Relaxed structures from a DFT study of Fe on Al's site in InAl3P4 (P-43m)

They can include metastable forms and reference structures, such as a clean host or a free molecule. Learned potentials proposed many of the starting structures, and made any amorphous part.

A periodic cell (Al17FeIn6P24, charge +1, net moment 2 μB), relaxed in DD-RSH-CAM:
48
Lattice="-5.5794 -5.5794 5.5794 -5.5794 5.5794 5.5794 -5.5794 0 -11.1589" pbc="T T T"
In -5.624 0.049 -11.096
P -9.726 -1.482 -7.006
P -7.169 1.466 -7.026
Al -8.303 -2.776 -5.609
In -5.533 0.048 -5.644
In -11.174 -0.053 -5.533
Al -8.436 2.805 -5.543
P -6.993 -1.425 -4.167
P -9.579 -4.108 -4.124
P -9.739 1.438 -4.105
Fe -11.163 -2.795 -2.789
Al -8.307 0.035 -2.831
Al -2.79 -0.004 -2.79
Al -11.16 2.808 -2.789
P -6.988 -4.13 -1.474
P -9.562 -1.46 -1.476
P -4.114 -1.467 -1.468
P -12.588 1.442 -1.478
P -7.013 1.469 -1.471
P -9.677 4.136 -1.483
In -11.146 -0.047 -0.054
Al -8.294 -2.816 0.006
In -5.584 -0.01 -0.017
Al -8.36 2.79 -0.018
P -9.678 -4.117 1.431
P -12.589 -1.476 1.427
P -9.68 1.426 1.422
P -7.021 -1.45 1.463
P -1.482 -1.444 1.483
P -4.17 1.453 1.474
P -7.046 4.115 1.464
Al -11.139 -2.8 2.766
Al -5.608 -2.795 2.813
Al -13.879 -0.016 2.786
Al -8.368 -0.015 2.792
Al -2.861 -0.017 2.791
Al -11.13 2.787 2.754
Al -5.615 2.788 2.823
P -9.722 -1.454 4.109
P -7.063 -4.115 4.15
P -7.059 1.43 4.164
P -4.169 4.149 4.168
Al -8.445 -2.809 5.573
In -11.151 -0.011 5.594
Al -8.384 2.793 5.6
P -7.18 -1.458 7.059
P -9.731 1.475 7.055
Al -8.438 0.034 8.408

A periodic cell (Al17FeIn6P24, charge +1, net moment 4 μB), relaxed in DD-RSH-CAM:
48
Lattice="-5.5794 -5.5794 5.5794 -5.5794 5.5794 5.5794 -5.5794 0 -11.1589" pbc="T T T"
P -7.048 -1.454 -9.684
P -7.076 1.458 -7.02
P -9.715 4.135 -7.018
Al -8.339 -2.764 -5.597
In -5.564 0.004 -5.596
Al -8.394 2.795 -5.559
P -9.647 -4.086 -4.086
P -7.017 -1.452 -4.139
P -9.722 1.448 -4.128
Fe -11.225 -2.787 -2.79
Al -8.33 0.026 -2.832
Al -2.792 -0.002 -2.785
Al -11.149 2.798 -2.793
P -7.012 -4.136 -1.467
P -9.627 -1.483 -1.489
P -4.126 -1.466 -1.47
P -12.607 1.459 -1.47
P -7.018 1.455 -1.466
P -9.69 4.121 -1.459
Al -8.325 -2.829 0.01
In -11.178 -0.031 -0.039
In -5.57 0.001 -0.001
In -0.038 0.015 0.03
Al -8.357 2.782 -0.016
P -9.694 -4.127 1.446
P -12.602 -1.467 1.448
P -9.686 1.43 1.433
P -7.025 -1.458 1.453
P -4.137 1.467 1.476
P -7.05 4.124 1.457
Al -11.138 -2.795 2.785
Al -5.587 -2.794 2.802
Al -13.916 -0.022 2.806
Al -8.363 -0.019 2.789
Al -2.817 -0.002 2.797
Al -11.154 2.78 2.77
Al -5.611 2.795 2.805
P -7.048 -4.113 4.141
P -9.708 -1.452 4.12
P -4.138 -1.458 4.134
P -7.061 1.456 4.132
Al -8.401 -2.788 5.583
In -11.155 -0.011 5.588
In -5.601 -0.006 5.58
Al -8.385 2.794 5.587
P -7.086 -1.44 7.047
P -9.72 1.465 7.042
Al -8.404 0.025 8.381

A periodic cell (Al17FeIn6P24, charge +2, net moment 1 μB), relaxed in DD-RSH-CAM:
48
Lattice="-5.5794 -5.5794 5.5794 -5.5794 5.5794 5.5794 -5.5794 0 -11.1589" pbc="T T T"
P -7.06 -1.438 -9.671
P -9.74 -1.47 -6.99
P -7.189 1.476 -7.032
P -9.761 4.166 -6.974
Al -8.313 -2.758 -5.597
In -5.529 0.067 -5.635
In -11.221 -5.512 -5.508
In -11.184 -0.048 -5.517
Al -8.442 2.824 -5.536
P -7 -1.403 -4.165
P -9.578 -4.095 -4.098
P -9.744 1.451 -4.099
Fe -11.174 -2.781 -2.777
Al -8.311 0.042 -2.822
Al -2.796 0.005 -2.784
Al -11.168 2.809 -2.777
P -6.997 -4.098 -1.469
P -9.565 -1.466 -1.479
P -4.117 -1.453 -1.459
P -12.599 1.453 -1.463
P -7.015 1.491 -1.457
P -9.691 4.141 -1.47
Al -8.302 -2.804 0.031
In -11.15 -0.042 -0.048
In -5.595 -0.015 -0.017
Al -8.366 2.803 -0.005
P -12.593 -1.461 1.432
P -9.68 1.436 1.427
P -9.686 -4.103 1.451
P -7.021 -1.434 1.48
P -4.173 1.487 1.493
P -7.054 4.128 1.475
Al -11.135 2.8 2.748
Al -11.147 -2.784 2.771
Al -5.611 -2.784 2.825
Al -13.882 -0.025 2.81
Al -8.375 -0.008 2.802
Al -2.873 -0.033 2.787
Al -5.634 2.801 2.849
P -7.072 -4.103 4.148
P -9.736 -1.436 4.115
P -7.076 1.437 4.181
Al -8.451 -2.797 5.56
In -11.16 -0.007 5.607
Al -8.393 2.8 5.61
P -7.197 -1.462 7.077
P -9.743 1.489 7.06
Al -8.451 0.038 8.42

A periodic cell (Al17FeIn6P24, charge +2, net moment 3 μB), relaxed in DD-RSH-CAM:
48
Lattice="-5.5794 -5.5794 5.5794 -5.5794 5.5794 5.5794 -5.5794 0 -11.1589" pbc="T T T"
P -7.058 -1.44 -9.675
P -7.125 1.513 -7.041
P -9.734 4.149 -6.989
Al -8.334 -2.751 -5.613
In -5.524 0.035 -5.602
In -11.161 -0.027 -5.546
Al -8.422 2.833 -5.524
P -7.028 -1.423 -4.154
P -9.64 -4.064 -4.092
P -9.74 1.456 -4.109
Fe -11.167 -2.784 -2.777
Al -8.333 0.043 -2.828
Al -2.798 -0.005 -2.782
Al -11.168 2.813 -2.779
P -7.01 -4.108 -1.465
P -9.627 -1.468 -1.481
P -4.128 -1.458 -1.458
P -12.601 1.461 -1.453
P -7.031 1.465 -1.459
P -9.694 4.138 -1.467
Al -8.319 -2.815 0.019
In -11.175 -0.023 -0.019
In -5.584 0.005 0.002
In -0.069 0.034 0.035
Al -8.361 2.796 -0.006
P -9.68 1.44 1.446
P -9.694 -4.099 1.458
P -12.608 -1.446 1.462
P -7.032 -1.447 1.46
P -4.165 1.472 1.482
P -7.047 4.124 1.472
Al -11.157 -2.788 2.795
Al -5.603 -2.784 2.803
Al -13.91 0.003 2.819
Al -8.377 -0.03 2.801
Al -2.845 0.003 2.776
Al -11.146 2.802 2.767
Al -5.617 2.798 2.828
P -7.064 -4.097 4.143
P -9.725 -1.45 4.135
P -4.145 -1.45 4.139
P -7.076 1.441 4.162
Al -8.437 -2.811 5.581
In -11.167 0.005 5.593
Al -8.397 2.799 5.607
P -7.131 -1.471 7.091
P -9.727 1.469 7.061
Al -8.428 0.043 8.427
